First-principles data

DFT-HSE06 run on cubic diamond (C), Be_{C} center, charge +1, spin 3/2, about Td symmetry, nucleus: Be with 4 C at 1.69 to 1.70 Å, part of the defect and with the most spin finished: isotropic ⁹Be HFCC a_iso = 3.04 MHz, ⁹Be anisotropic hyperfine parameter b (A∥ = a + 2b) = 0.00 MHz, ⁹Be quadrupole coupling constant = 0.00 MHz, integrated spin magnetization in the atom's Voronoi volume = 0.329 electrons, atomic s spin population ρ_s (PAW sphere) = -0.001 electrons, net p-electron spin within the atom's projector augmented-wave sphere = 0.291 electrons
r2SCAN on HSE06 geometries run on hexagonal BN, nearest-neighbor Be_{B}–Be_{B} pair, at the measured lattice, charge 0, spin 1, about C1 symmetry, nucleus: Be with 3 N at 1.60 to 1.65 Å, part of the defect, 1.6 Å from the atom with the most spin finished: isotropic ⁹Be HFCC a_iso = 5.28 MHz, ⁹Be anisotropic hyperfine parameter b (A∥ = a + 2b) = -0.66 MHz, ⁹Be quadrupole coupling constant = 1.46 MHz, integrated spin magnetization in the atom's Voronoi volume = 0.005 electrons